{"formula": "orthorhombic Ti-Co-Cu compound TiCoCu2", "sg": "Pmmm", "xc": "GGA-PBE", "lattice parameter a [Å]": 2.588, "unit cell dimension b [Å]": 3.926, "c [Å]": 4.906, "density [g/cm3]": 7.793, "average distance from each atom to its closest neighbor [Å]": 2.406, "closest atom–atom distance [Å]": 2.360}
{"formula": "trigonal manganese iron telluride (Mn3FeTe4)", "sg": "P-3m1", "xc": "optB88-vdW", "remark": "doubtful: it includes the strain energy of another functional's geometry", "E_form [eV atom⁻¹]": 0.12}
{"formula": "trigonal SnSi3C4(11-20) surface", "sg": "P3m1", "case": "slab thickness = 4.8 Å", "xc": "LDA", "remark": "doubtful: it includes the strain energy of another functional's geometry", "surface formation energy [J m⁻²]": 2.67}
{"formula": "SnGe3", "sg": "R3m", "case": "(11-20) surface, 4.2 Å film, hydrogen-capped", "xc": "GGA-PBE", "z_max − z_min of the non-H nuclei in the slab [Å]": 2.173, "shortest distance between non-H atoms [Å]": 2.463}